Calculated properties

wurtzite GeSi in P6$_{3}$mc, no. 186; r²SCAN (remark: signs depend on the cell's orientation); bare electronic contribution to r$_{33}$: 0.00 pm/V; bare electronic contribution to r$_{13}$: -0.06 pm/V; bare electronic contribution to r$_{51}$: -0.05 pm/V
ZnAl$_{2}$GeN$_{4}$ in I-42m, no. 121; r²SCAN (remark: signs depend on the cell's orientation); bare electronic contribution to r$_{41}$: 0.41 pm/V; bare electronic contribution to r$_{63}$: 0.41 pm/V